Calculated properties

We ran HSE06 on a S_C-Va_C pair in 4H-SiC (4H polytype, charge +1, spin 1/2, on the hexagonal site of C and the quasi-cubic site of C, about Cs symmetry, nucleus: Si with 3 C at 1.88 to 1.91 Å, with the most spin, mean of 2 alike) (remark: the isotropic part lacks core polarization) and found that its ²⁹Si A-tensor principal component of least magnitude is -192 MHz, its intermediate-magnitude principal value of the ²⁹Si hyperfine tensor is -195 MHz and its silicon-29 hyperfine interaction along the principal axis of strongest coupling is -281 MHz.
When a Mn_Si center in zinc-blende SiGe (an ordered alloy, charge +1, spin 1, about Td symmetry, nucleus: Si with 4 Ge at 2.40 Å, 6.8 Å from the atom with the most spin, mean of 12 alike) is calculated with HSE06 (remark: may be spin-contaminated; the isotropic part lacks core polarization), the ²⁹Si A-tensor principal component of least magnitude is -1.02 MHz, the intermediate-magnitude principal value of the ²⁹Si hyperfine tensor is -1.51 MHz and the silicon-29 hyperfine interaction along the principal axis of strongest coupling is -1.56 MHz.